Calculated properties

Within r2SCAN meta-GGA, a Ga atom (with a share of the trapped electrons; neighbours O at 1.87, 1.89 and 1.93 Å; nearest metal In at 2.69 Å; 4.56 Å from the defect) at interstitial H (charge -1; as a hydroxyl; nearest metals Ga at 2.5 Å, In at 2.6 Å, Ga at 2.6 Å, In at 2.8 Å and Ga at 2.9 Å) in amorphous ternary oxide containing indium and gallium in a mole ratio of 1 to 2 (remark: a learned potential made the glass; metals trap two of the electrons, and in HSE06 such forms are almost never as stable as charge +1; includes a lasting rearrangement of the glass) is found to have a number of s electrons gained within the atom's sphere on introducing the defect of 0.07.

Ti in place of one Cu atom 1.2 Å below the Cu(110) surface was studied in RPBE on rescaled rev-vdW-DF2 geometries (remark: the same calculation in rev-vdW-DF2 missed its lab check on pure metals), where its E_f(Ti_Cu) with respect to solid Ti and Cu equals 0.21 eV and its segregation energy relative to the equivalent site 3.7 Å below the surface (negative if this site is favored) equals -0.05 eV.